Calculated properties

Crystal & Space group & System & Functional & Remark & Lowest plasmon excitation energy (polarization-averaged or polarized along the best-conducting direction) [eV] \\
\hline
Sr16NiGa4Si27 & P-6m2 & wavelength: 633, thickness: 10 & r²SCAN+rVV10, for the best-conducting or the mean polarisation & above a zero of ε1 at 1.96 eV that is too damped to count & 13.39 \\
monoclinic Zr$_6$BeAl$_3$C$_8$ & Pm & - & r²SCAN+rVV10, for the best-conducting or the mean polarisation & above a zero of ε1 at 1.31 eV that is too damped to count & 20.25 \\
trigonal CaLaSiI$_3$ & P3m1 & - & r²SCAN, for the best-conducting or the mean polarisation & above a zero of ε1 at 1.57 eV that is too damped to count & 14.75 \\
Ba3C6F5 & P3m1 & - & r²SCAN, for the best-conducting or the mean polarisation & - & 2.18 \\
δ-MoN & P63mc & - & r²SCAN+rVV10, for the best-conducting or the mean polarisation & above a zero of ε1 at 2.13 eV that is too damped to count & 13.49 \\
orthorhombic Sc$_3$S$_4$ & Cmmm & wavelength: 1064, thickness: 10 & PBEsol, for the best-conducting or the mean polarisation & - & 1.32 \\
MgZrNi4 & F-43m & - & r²SCAN, for the best-conducting or the mean polarisation & above a zero of ε1 at 0.28 eV that is too damped to count & 8.56 \\
trigonal Sr$_6$V$_5$MoO$_{18}$ & P$\bar{3}$m1 & wavelength: 633, thickness: 10 & r²SCAN, for the best-conducting or the mean polarisation & above a zero of ε1 at 0.26 eV that is too damped to count & 1.86 \\